Crystal; Space group; System; Method; Remark; Result; expt.
Sb3AsI12Br8Cl24; No. 2; -; DD-r²SCANH with spin-orbit coupling; -; theoretical electronic band gap 1.8 eV; -
ZrNb4O8; No. 187; -; DFT (r2SCAN); -; volume per atom 12 Å³/atom; -
CoMn2AuO6; No. 12; -; r²SCAN+U; the magnetic order is undecided; magnetic moment 0.0 Bohr magnetons per atom; -
rock salt HfN; No. 225; neutral N vacancy; DFT (r2SCAN); -; change in total cell magnetization due to one vacancy 0.00 μ_B; -
FeCrO3; R32; -; r²SCAN+U; -; magnetic moment 0.0 Bohr magnetons per atom; -
MoTeSe; No. 150; -; rev-vdW-DF2; -; "energy barrier for interlayer sliding 0.21 meV/Å²; energy barrier for interlayer sliding at the more resistant gap if two exist 0.35 meV/Å²"; -
Au5Bi2Sb4(010) slab; No. 15; -; r²SCAN+D4; -; vacuum work function 4.6 eV; -
Cu13O12(O2); P-1; -; r²SCAN+U+rVV10; -; theoretical electronic band gap 1.1 eV; -
gahnite (ZnAl2O4); -; -; G0W0@r²SCAN, before the exciton; -; theoretical G0W0 band gap without excitonic effects 7.19 eV; -
NbMoSe; No. 129; -; r²SCAN+rVV10; -; volume per atom 18 Å³/atom; -
NiAs-type NiTe; No. 194; -; DFT (r2SCAN); -; "volumetric mass density 8.47 g/cm³; energy relative to competing phases 47 meV/atom; cohesive energy of the solid 3.61 eV/atom; total density of states (TDOS) at EF 0.66 per eV per atom"; density 8.08 g/cm³ (NiAs type, powder, pycnometry), cohesive energy 660 kJ/mol (heats of formation)
NaCa6O6(O2); No. 129; -; r²SCAN+U; the magnetic order is undecided; magnetic moment 0.1 Bohr magnetons per atom; -